compound & space group & case & functional & remark & defect–dislocation interaction energy, with attraction counted as positive [eV] \\
\hline
Zr & P63/mmc & Co on Zr's site at the prismatic ⟨a⟩ edge dislocation, Burgers vector 1/3⟨11-20⟩, line along [0001], glide plane (1-100), one defect per 10.2 Å of line & RPBE on PBEsol geometries & the same calculation in r2SCAN missed its lab check in other metals & 1.46 \\